Calculated properties

Calculations on monoclinic CuAgSbO3 [Pc, no. 7] with SevenNet-0+D3(BJ) (machine-learned potential) yield a lowest optical phonon at the zone centre (negative if imaginary) of 33.50 cm⁻¹.